PBE0 run on LaCd2SbO6 [R3] finished: magnetic moment = 0.00 μB per atom
r2SCAN+rVV10 run on Sn4Br7Cl [Pm] finished: magnetic moment = 0.00 μB per atom